DFT results

At the HISS level, I incorporated on the Se sublattice (site 2 of 2) in Y8GaSe4S3 (R-3m) (25% I doping) shows a density of states within about 0.4 eV of the Fermi level of 0.265 states/eV per atom.

According to PBEsol+DMFT, the (100) face of CaNbO3 (Pnma) (film thickness 5.6 Å) has a largest lasting moment of a d shell in the paramagnet of 0.363 μB, a largest instantaneous moment of a d shell of 1.491 μB and a mass enhancement of the quasiparticles of 1.447.

At the r²SCAN level, Ti10Ga3As3 (P-62m) shows a lattice constant a of 7.546 Å and a lattice constant c of 5.186 Å.

At the r²SCAN level, a neutral Ga-on-As antisite defect in GaAl2AsSb2 (Cm) (36-atom host supercell) shows a mean outward shift of the defect site's first shell of neighbours of 0.003 Å and a largest shift of a host atom of 0.124 Å.

At the r²SCAN level, Cd4SnGe3As8 (C2) shows a mean distance from Sn to its 4 nearest neighbours of 2.605 Å and a mean distance from Ge to its 4 nearest neighbours of 2.455 Å.

According to r²SCAN, Sb incorporated on the Se sublattice in Sr2Fe3O3Se2 (Pbam) (1 out of 8) has a lattice constant a of 7.578 Å, a lattice constant b of 10.47 Å, a lattice constant c of 4.052 Å, a mean distance from the doped site to its 4 nearest neighbours of 2.720 Å and a change in volume per atom of 1.776 %.

According to GGA-PBEsol, D022 TaPd3 (I4/mmm) has a density of states within about 0.4 eV of the Fermi level of 0.392 states/eV per atom.

According to r2SCAN+SOC, the (001) face of CaIrGa4 (Pmma) (film thickness 20.7 Å) has a work function of 3.34 eV.

According to GGA-PBEsol, the neutral Rh vacancy (14-fold site) in Ru2Rh3CoAl6 (I4/mmm) (24-atom host supercell, chemical potentials taken from the elemental phases) (remark: doubtful) has a formation energy of 2.60 eV.

At the LDA level, Cl substituting for Te in a sheet of Sc2PTe2 (12.5% Cl) shows a density of states within about 0.4 eV of the Fermi level of 0.446 states/eV per atom.

At the GGA-PBEsol level, Ta3TiRu2Rh2Co4Al4 (Fmm2) shows a formation energy of -0.60 eV/atom.

At the HSE06 level, the (110) surface of In2SbSe (P4/mmm) (8.9 Å film) (remark: doubtful: it includes the strain energy of another functional's geometry) shows a surface energy of 0.26 J/m2.

According to GGA-PBEsol, WP4 (C2/c) (remark: without LO-TO splitting) has a highest zone-center phonon of 537 cm-1.

According to r2SCAN+SOC, the (101) face of Nb8Ru (I4/mmm) (film thickness 6.1 Å) (remark: doubtful: it includes the strain energy of another functional's geometry) has a surface energy of 2.71 J/m2.

At the HISS level, CoNi2AgAl4 (P4/mmm) shows a density of states within about 0.4 eV of the Fermi level of 0.195 states/eV per atom, a spin polarisation near the Fermi level of -17.36 % and a largest spin moment on one atom of 1.548 μB.

At the r2SCAN+rVV10 level, MoCoNi2 (Cmcm) shows a volume of 11.3 Å³/atom.